Calculated properties

formula; space group; functional; calculated smallest direct gap [eV]
SrBaNH; R3m, #160; r2SCAN-L; 1.856